According to HSE06 at r2SCAN's lattice, substitutional Sb complexed with an O interstitial in diamond cubic Si (charge state +1, C1 symmetry, close to Cs) has an average distance between the defect O and its 2 neighbouring Si atoms in a supercell of 64 lattice sites sampled at a single k-point of 1.607 angstrom. At the DFT (r2SCAN) level, an O-for-C substitution complexed with an O interstitial in 4H-SiC (0 charge state in 4H, slightly distorted from Cs to C1 symmetry) shows a mean O–Si bond length over 2 bonds for the other of the two O atoms in the defect of 1.616 angstrom, a ⟨d(O–Si)⟩ over 2 Si neighbors of one of the defect's two O atoms of 1.616 angstrom and a net integrated spin magnetization of 0 μ_B. According to DFT (r2SCAN), a Ge-for-Si substitution complexed with an O-for-N substitution in beta-Si₃N₄ (charge state -1, Cs symmetry) has an average distance between the defect O atom and 2 neighboring Si atoms of 1.636 angstrom and a net integrated spin magnetization of 0 μ_B.